Calculated properties

According to r²SCAN, Sc4ZrN5 (I4/m) (+0.5% biaxial strain in the (100) plane) has a cell length c of 4.533 Å, a calculated density of 4.893 g cm⁻³, a mean NN distance of 2.246 Å, a d_min(N–first shell) of 2.241 Å, a maximum first-shell bond length around nitrogen of 2.278 Å and a strain along the (100) plane normal of -0.239 %.
According to r²SCAN, La5InSe4 (I4/m) (+2% uniaxial strain along [110]) has a cell length c of 6.186 Å, a calculated density of 6.182 g cm⁻³, a mean NN distance of 3.087 Å, a d_min(La–first shell) of 3.077 Å, a maximum first-shell bond length around lanthanum of 3.187 Å and a mean strain normal to the load axis of -0.537 %.
According to PBEsol, Co7Pd (P-6m2, #187) (biaxially strained by +1% in the (10-10) plane) has a cell length c of 4.077 Å, a calculated density of 9.632 g cm⁻³, a mean NN distance of 2.466 Å, a d_min(Co–first shell) of 2.422 Å, a maximum first-shell bond length around cobalt of 2.640 Å and a strain along the (10-10) plane normal of -0.788 %.
At the r²SCAN level, InGa2Se4 (P-42m, #111) (biaxially strained by -1.2% in the (100) plane) shows a cell length c of 6.096 Å, a calculated density of 4.871 g cm⁻³, a mean NN distance of 2.500 Å, a d_min(Se–first shell) of 2.467 Å and a maximum first-shell bond length around selenium of 2.677 Å.
According to r²SCAN, CrCoPt6 (P4mm, #99) (biaxially strained by +2% in the (001) plane) (remark: doubtful) has a cell length c of 7.595 Å.
At the r2SCAN+rVV10 level, CO2 (P42/mnm, #136) shows a cell length c of 4.602 Å, a calculated density of 1.806 g cm⁻³, a mean NN distance of 1.161 Å and a minimum distance from C to any other atom of 1.161 Å. As measured, CO2 (solid, Pa-3) has a density of 1.56 g/cm³ (solid).
According to r²SCAN, TiNiGe (P-62m, #189) (biaxially strained by -0.8% in the (10-10) plane) has a cell length c of 3.669 Å, a calculated density of 7.292 g cm⁻³, a mean NN distance of 2.450 Å, a d_min(Ni–first shell) of 2.366 Å, a maximum first-shell bond length around nickel of 2.943 Å and a strain along the (10-10) plane normal of 0.759 %. In experiments on unstrained TiNiGe (NiTiSi type, Pnma), the density is 7.11 g/cm³ (293 K, X-ray density, X-ray diffraction).
According to r²SCAN, Ni2PtAl3 (P3m1, #156) (biaxially strained by -0.5% in the (10-10) plane) has a cell length c of 12.03 Å, a calculated density of 8.164 g cm⁻³, a mean NN distance of 2.459 Å, a d_min(Ni–first shell) of 2.406 Å, a maximum first-shell bond length around nickel of 2.778 Å and a strain along the (10-10) plane normal of 0.517 %.
At the rev-vdW-DF2 level, H3Te2 (P1, #1) (remark: doubtful) shows a cell length c of 7.123 Å.
According to HSE06, In4Al3P5As2 (R3m, #160) (uniaxial [11-20] strain of +2%) has a cell length c of 69.83 Å, a calculated density of 4.128 g cm⁻³, a mean NN distance of 2.455 Å, a d_min(As–first shell) of 2.443 Å, a maximum first-shell bond length around arsenic of 2.641 Å and a mean strain normal to the load axis of -0.507 %.
According to r²SCAN, AgPd5Cd2 (I4/mmm) (remark: doubtful) has a cell length c of 7.509 Å.
At the r2SCAN+rVV10 level, CdSn3Zn2O6 (Cmm2, #35) (remark: doubtful: two programs disagree under rev-vdW-DF2) shows a cell length c of 4.493 Å.
According to r²SCAN, MoMn2Al5 (I4/mmm, #139) (uniaxial [100] strain of -1.5%) has a cell length c of 15.56 Å, a calculated density of 5.024 g cm⁻³, a mean NN distance of 2.626 Å, a d_min(Al–first shell) of 2.603 Å, a maximum first-shell bond length around aluminum of 2.841 Å and a mean strain normal to the load axis of 0.528 %.
At the PBEsol level, B2PAs (R3m, #160) (biaxially strained by -1.2% in the (10-10) plane) shows a cell length c of 15.92 Å, a calculated density of 4.297 g cm⁻³, a mean NN distance of 1.964 Å, a d_min(As–first shell) of 2.017 Å, a maximum first-shell bond length around arsenic of 2.056 Å and a strain along the (10-10) plane normal of 0.380 %.